Calculated properties

PBEsol on rescaled r2SCAN geometries run on tantalum disilicide (space group #180), suspended (10-10)-oriented film, 1.2 nm in thickness,, atomic layers: 17, termination: Si on both faces, as-cut spacing to next Si layer: 0.66 Å, temperature: 300 K, transport direction: [1-210] (remark: not checked against measurements) finished: width-normalized ballistic conductance at ΔE_F = -0.2 eV = 3.89 G₀/nm, width-normalized ballistic conductance at ΔE_F = -0.1 eV = 3.79 G₀/nm, width-normalized ballistic conductance at ΔE_F = +0.1 eV = 4.74 G₀/nm, width-normalized ballistic conductance at ΔE_F = +0.2 eV = 4.12 G₀/nm
PBEsol + non-self-consistent spin-orbit coupling on rescaled r2SCAN geometries run on diplatinum silicide (space group #139), suspended (112)-oriented film, 0.61 nm in thickness,, 3-atomic-layer film with current flowing along [11-1] at 300 K (remark: not checked against measurements) finished: width-normalised Sharvin conductance G_Sh/W = 5.09 G₀/nm, Sharvin conductance per unit area = 0.648 ×10¹⁵ S/m², (G_bal/A)/(G_bal/A)_bulk = 0.856, σ/σ_bulk in the constant relaxation time approximation with τ = τ_bulk = 0.787
PBEsol + non-self-consistent spin-orbit coupling on rescaled r2SCAN geometries run on AuAl2 (space group Fm-3m), free-standing 0.69 nm thick (111) film, 6 atomic layers, both faces Al-terminated and cut 0.87 Å above the next Au layer, 300 K, current along [1-21] (remark: not checked against measurements) finished: width-normalised Sharvin conductance G_Sh/W = 7.07 G₀/nm, Sharvin conductance per unit area = 0.791 ×10¹⁵ S/m², (G_bal/A)/(G_bal/A)_bulk = 1.14, σ/σ_bulk in the constant relaxation time approximation with τ = τ_bulk = 0.794
RPBE on rescaled r2SCAN geometries run on MoSi2 (space group I4/mmm), free-standing 1.17 nm thick (001) film, 9 atomic layers, both faces Si-terminated and cut 1.29 Å above the next Mo layer, with 9.7 N atoms/nm² adsorbed in an ordered layer on the top face, 300 K, current along [010] (remark: not checked against measurements) finished: width-normalized ballistic conductance at ΔE_F = -0.2 eV = 3.29 G₀/nm, width-normalized ballistic conductance at ΔE_F = -0.1 eV = 4.07 G₀/nm, width-normalized ballistic conductance at ΔE_F = +0.1 eV = 6.28 G₀/nm, width-normalized ballistic conductance at ΔE_F = +0.2 eV = 7.06 G₀/nm
RPBE on rescaled r2SCAN geometries run on palladium silicide (space group #189), suspended (0001)-oriented film, 1.25 nm in thickness,, 7 atomic planes, Pd/Si termination top and bottom, bulk-truncated distance to the next Pd/Si layer 1.75 Å, 300 K, I ∥ [11-20] (remark: not checked against measurements) finished: width-normalized ballistic conductance at ΔE_F = -0.2 eV = 5.31 G₀/nm, width-normalized ballistic conductance at ΔE_F = -0.1 eV = 4.31 G₀/nm, width-normalized ballistic conductance at ΔE_F = +0.1 eV = 4.43 G₀/nm, width-normalized ballistic conductance at ΔE_F = +0.2 eV = 5.24 G₀/nm
RPBE on rescaled r2SCAN geometries run on Pt2Al3 (space group P-3m1), free-standing 0.44 nm thick (10-10) film, 4 atomic layers, both faces Al-terminated, 300 K, current along [1-210] (remark: not checked against measurements) finished: width-normalized ballistic conductance at ΔE_F = -0.2 eV = 2.03 G₀/nm, width-normalized ballistic conductance at ΔE_F = -0.1 eV = 1.91 G₀/nm, width-normalized ballistic conductance at ΔE_F = +0.1 eV = 4.20 G₀/nm, width-normalized ballistic conductance at ΔE_F = +0.2 eV = 4.24 G₀/nm
RPBE on rescaled r2SCAN geometries run on TaN (space group Fm-3m), free-standing 2.92 nm thick (111) film, 23 atomic layers, both faces Ta-terminated, 300 K, current along [10-1] (remark: not checked against measurements) finished: width-normalized ballistic conductance at ΔE_F = -0.2 eV = 35.1 G₀/nm, width-normalized ballistic conductance at ΔE_F = -0.1 eV = 34.3 G₀/nm, width-normalized ballistic conductance at ΔE_F = +0.1 eV = 35.1 G₀/nm, width-normalized ballistic conductance at ΔE_F = +0.2 eV = 38.2 G₀/nm
PBEsol + non-self-consistent spin-orbit coupling on rescaled r2SCAN geometries run on ditantalum nitride (space group #164), suspended (0001)-oriented film, 3.92 nm in thickness,, 24 atomic layers thick, terminated on each side by Ta 1.26 Å above the next N plane before relaxation, current in the [11-20] direction at 300 K (remark: not checked against measurements) finished: width-normalised Sharvin conductance G_Sh/W = 24.6 G₀/nm, Sharvin conductance per unit area = 0.489 ×10¹⁵ S/m², (G_bal/A)/(G_bal/A)_bulk = 0.747, σ/σ_bulk in the constant relaxation time approximation with τ = τ_bulk = 0.600
r²SCAN run on rhenium (space group #194), suspended (0001)-oriented film, 0.45 nm in thickness,, 2-atomic-layer film with current flowing along [1-100] at 300 K (remark: not checked against measurements) finished: width-normalized ballistic conductance at ΔE_F = -0.2 eV = 7.13 G₀/nm, width-normalized ballistic conductance at ΔE_F = -0.1 eV = 7.04 G₀/nm, width-normalized ballistic conductance at ΔE_F = +0.1 eV = 8.77 G₀/nm, width-normalized ballistic conductance at ΔE_F = +0.2 eV = 7.96 G₀/nm
r²SCAN run on Os2Al3 (space group #139), suspended (101)-oriented film, 0.67 nm in thickness,, atomic layers: 11, termination: Al on both faces, as-cut spacing to next Al layer: 0.59 Å, temperature: 300 K, transport direction: [010] (remark: not checked against measurements) finished: width-normalised Sharvin conductance G_Sh/W = 4.91 G₀/nm, Sharvin conductance per unit area = 0.570 ×10¹⁵ S/m², (G_bal/A)/(G_bal/A)_bulk = 1.07, σ/σ_bulk in the constant relaxation time approximation with τ = τ_bulk = 0.598
r²SCAN run on copper dialuminide (space group #140), suspended (100)-oriented film, 0.8 nm in thickness,, 8 atomic layers, Al termination on both faces, as-cut d_12 = 1.09 Å to the subsurface Al layer, ordered Cl overlayer on the top face, coverage 3.5 atoms nm⁻², T = 300 K, I ∥ [010] (remark: not checked against measurements) finished: width-normalised Sharvin conductance G_Sh/W = 8.16 G₀/nm, Sharvin conductance per unit area = 0.791 ×10¹⁵ S/m², (G_bal/A)/(G_bal/A)_bulk = 0.852, σ/σ_bulk in the constant relaxation time approximation with τ = τ_bulk = 0.707, ballistic conductance ratio G/G_clean (same crystallographic direction) = 1.06
r²SCAN run on palladium monosilicide (space group #62), suspended (010)-oriented film, 0.86 nm in thickness,, 5-atomic-layer film with current flowing along [100] at 300 K (remark: not checked against measurements) finished: width-normalized ballistic conductance at ΔE_F = -0.2 eV = 5.87 G₀/nm, width-normalized ballistic conductance at ΔE_F = -0.1 eV = 6.05 G₀/nm, width-normalized ballistic conductance at ΔE_F = +0.1 eV = 4.97 G₀/nm, width-normalized ballistic conductance at ΔE_F = +0.2 eV = 4.25 G₀/nm
PBEsol + non-self-consistent spin-orbit coupling on rescaled r2SCAN geometries run on niobium phosphide (space group #109), suspended (112)-oriented film, 1.75 nm in thickness,, Nb-terminated upper face, dissimilar lower face, 16 atomic layers, I ∥ [1-10] at 300 K (remark: not checked against measurements; functionals differ widely on its moments) finished: width-normalised Sharvin conductance G_Sh/W = 3.52 G₀/nm, Sharvin conductance per unit area = 0.157 ×10¹⁵ S/m², (G_bal/A)/(G_bal/A)_bulk = 2.44, σ/σ_bulk in the constant relaxation time approximation with τ = τ_bulk = 1.21
RPBE on rescaled r2SCAN geometries run on tantalum arsenide (space group #109), suspended (001)-oriented film, 0.59 nm in thickness,, asymmetric slab of 4 atomic layers, ordered F adlayer (8.4 atoms/nm²) on the Ta-terminated top surface, 300 K, transport along the higher-conductivity in-plane <100> direction (remark: not checked against measurements) finished: width-normalized ballistic conductance at ΔE_F = -0.2 eV = 3.70 G₀/nm, width-normalized ballistic conductance at ΔE_F = -0.1 eV = 4.12 G₀/nm, width-normalized ballistic conductance at ΔE_F = +0.1 eV = 4.97 G₀/nm, width-normalized ballistic conductance at ΔE_F = +0.2 eV = 4.31 G₀/nm
PBEsol + non-self-consistent spin-orbit coupling on rescaled r2SCAN geometries run on NbAs (space group I41md), free-standing 0.68 nm thick (112) film, 6 atomic layers, unlike faces with the top one Nb-terminated, with 3.2 O atoms/nm² adsorbed in an ordered layer on the top face, 300 K, current along [1-10] (remark: not checked against measurements; functionals differ widely on its moments) finished: width-normalised Sharvin conductance G_Sh/W = 1.70 G₀/nm, Sharvin conductance per unit area = 0.196 ×10¹⁵ S/m², (G_bal/A)/(G_bal/A)_bulk = 3.74, σ/σ_bulk in the constant relaxation time approximation with τ = τ_bulk = 1.16
PBEsol on rescaled r2SCAN geometries run on osmium monosilicide (space group #221), suspended (110)-oriented film, 1.46 nm in thickness,, 7-atomic-layer film with current flowing along [1-10] at 300 K (remark: not checked against measurements) finished: width-normalized ballistic conductance at ΔE_F = -0.2 eV = 11.1 G₀/nm, width-normalized ballistic conductance at ΔE_F = -0.1 eV = 9.16 G₀/nm, width-normalized ballistic conductance at ΔE_F = +0.1 eV = 6.22 G₀/nm, width-normalized ballistic conductance at ΔE_F = +0.2 eV = 6.03 G₀/nm